According to DFT (r2SCAN), LaMn4Sb12 in Im-3 has a DOS at EF of 0.40 per eV per atom.
At the hybrid DFT (HSE06) level, K1 Na1 O4 Sb2 in C2 shows a theoretical bandgap of 2.99 eV.
According to r²SCAN+rVV10, Cd1 Cl2 H2 in C2/m has a theoretical bandgap of 4.70 eV.
At the r²SCAN+U+rVV10 level, Cl6 Cu1 Fr2 Mn1 in I4/mmm shows an atomic volume of 26.5 Å³ per atom.
According to DFT (r2SCAN), Li1 Ni1 S3 U1 in P21/m has an atomic volume of 18.6 Å³ per atom.
At the hybrid DFT (HSE06) level, C9H13NOS2 in P21/m shows a theoretical bandgap of 3.77 eV.
According to DFT (r2SCAN), Cs1 F6 Li1 Pb1 in P312 has a m*_DOS (electrons) of 1.2 m₀, an effective density of states in the conduction band at 300 K of 3.5e+19 cm⁻³, an energy separation to the next conduction band of 4.27 eV, an effective mass (holes) of 6.5 m₀, a mdh* of 12 m₀ and a Nv at 300 K of 1.1e+21 cm⁻³.
At the DFT (r2SCAN) level, Mg3 Pd7 in C2/m shows an atomic volume of 15.3 Å³ per atom.
According to r²SCAN+U, Ni1 O6 Sc2 Sn1 in R3 has a shear modulus of 78.1 GPa, a tensile modulus of 205 GPa, a Poisson coefficient of 0.31, a ρ_calc of 5.27 g/cc, an inverse volume compressibility of 182 GPa and an AU of 0.06.
According to DFT (r2SCAN), Ca2 Ga2 Si1 in C2/m has a nearest-neighbour Ga–Ga distance of 2.38 Å, a dNN(Ga–Si) of 2.41 Å, a dNN(Ca–Ga) of 3.06 Å and a dNN(Ca–Si) of 3.11 Å.
At the DFT (r2SCAN) level, Ca3 Ga3 Ge3 O14 in P321 shows an inverse volume compressibility of 112 GPa.
At the r²SCAN+U+rVV10 shifted to the HSE06 gap level, Cl6 Fe1 Pt1 in C2/c shows a theoretical onset energy in excess of the band gap Eg of 0.02 eV, an energy at which direct absorption first reaches 10 per micrometre of 3.14 eV, a 589 nm absorption coefficient due to k-conserving transitions of 0.00 per μm and a η_max of an ideal 0.5 μm thick solar cell (direct transitions only) of 15.0 %.
At the DFT (r2SCAN) level, Cr1 S2 Sb1 in R-3m shows an energy width ΔE of the hyperbolic window of 0.80 eV and an avg. Im ε_inter for λ from 800 to 2500 nm of 4.0.
At the DFT (r2SCAN) level, BaCu(SeO4)2 in P-1 shows an energy above hull (E_hull) of 39 meV/atom, a cohesive energy of 4.05 eV/atom and a ρ_calc of 4.88 g/cc.
At the DFT (r2SCAN) level, Y2MgSnC in P4/mmm shows a dNN(Mg–C) of 2.20 Å, a dNN(Y–C) of 2.47 Å and a dNN(Y–Sn) of 3.31 Å.
According to DFT (r2SCAN), Cr2 V2 W3 in R-3m has a spontaneous magnetization of 0.001 T and a P(EF) of -8 %.
According to DFT (r2SCAN), Au5 Ge1 Sb4 in I4/mmm has a B0 of 92 GPa.
According to DFT (r2SCAN), Ag1 Pt2 V1 in P4/mmm has a small-sphere absorption in water over the 400–700 nm range of 12 μm²/μm³ and a small-sphere absorption in water over the 700–1350 nm range of 4.1 μm²/μm³.
At the r²SCAN+rVV10 level, Cs2 La2 Se6 Zr1 in C2/m shows a Se 4p PDOS per atom integrated over occupied states of 4.8 and a barycentre of the filled part of the Se 4p band referenced to the valence band edge Ev of -1.37 eV.
According to DFT (r2SCAN), Ag2 Ge1 O6 Sc2 in C2/m has a dE_g/dP of 30.1 meV/GPa, a theoretical V(dE_g/dV) of -2.76 eV, a theoretical direct-gap volume deformation potential aV of -1.84 eV and an inverse volume compressibility of 91.6 GPa.
At the DFT (r2SCAN) level, Ag1 Mg3 Pd1 in Cmcm shows an electric field gradient Vzz at Pd of -0.50 ×10²¹ V/m², an EFG asymmetry (Pd) of 0.31, a modulus of the palladium nuclear quadrupole coupling e²Qq/h of 8.01 MHz, a Pd NQR frequency ν_NQR (highest line) of 2.36 MHz, an electric field gradient Vzz at Ag of 0.36 ×10²¹ V/m² and an EFG asymmetry (Ag) of 0.29.
At the r²SCAN+rVV10 level, Cr1 Te6 V2 in C2/m shows an elastic modulus c11 of 45.3 GPa, an elastic modulus c12 of 25.0 GPa, an elastic modulus c13 of 29.4 GPa, an elastic modulus c22 of 68.6 GPa, an elastic modulus c23 of 26.6 GPa and an elastic modulus c33 of 50.7 GPa.
At the DFT (r2SCAN) level, La2Mn2C3 in C2/m shows a band center ε_2p − EF of occupied C states of -3.37 eV.
At the hybrid DFT (HSE06) level, Rb2Hf(PO4)2 in P-3 shows a theoretical bandgap of 6.56 eV.
At the hybrid DFT (HSE06) level, Tl2PtU3O12 in R-3m shows a theoretical bandgap of 2.97 eV.
According to r²SCAN+SOC, S8 Sr3 V2 in R-3m has a spin-splitting energy ΔE (VB) of 0.00 meV, a valence-band spin-splitting coefficient α of 0.00 eV Å, a conduction-band spin splitting Δc of 0.00 meV and a conduction band spin splitting parameter αc of 0.00 eV Å.
At the DFT (r2SCAN) level, Ga3 Pd2 Pt1 Sc3 in P-62m shows a bare plasma frequency ωpl of 3.67 eV, a root-mean-square Fermi velocity of 3.23 ×10⁵ m/s, a λ × ρ0 of 14.1 ×10⁻¹⁶ Ω m², a minimum plasma frequency of 3.22 eV, a maximum Drude plasma frequency of 4.43 eV and a ρλ along the most favorable axis of 9.57 ×10⁻¹⁶ Ω m².
At the DFT (r2SCAN) level, BaBi2F8 in C2/m shows a dNN(Bi–F) of 2.32 Å and a dNN(Ba–F) of 2.71 Å.
At the r²SCAN+rVV10 level, Se4 Ta1 W1 in P-6m2 shows an absolute local spin moment on Ta including SOC of 0.30 μB and a spin contribution to the total magnetic moment with SOC of 0.61 μB per formula unit.
According to DFT (r2SCAN), Ga1 H1 Zr1 in Pnma has a mean Zr Bader volume of 14.3 Å³, a mean Ga Bader volume of 18.6 Å³ and a mean H Bader volume of 5.9 Å³.
According to DFT (r2SCAN), Mo1 Zn3 in Cmmm has a bare plasma frequency ωpl of 3.21 eV, a root-mean-square Fermi velocity of 5.79 ×10⁵ m/s, a λ × ρ0 of 30.1 ×10⁻¹⁶ Ω m², a minimum plasma frequency of 2.68 eV, a maximum Drude plasma frequency of 3.75 eV and a ρλ along the most favorable axis of 22.7 ×10⁻¹⁶ Ω m².
At the r²SCAN+rVV10 level, Am2 Cl6 Rb1 in P-31m shows a dNN(Am–Cl) of 2.79 Å and a dNN(Rb–Cl) of 3.25 Å.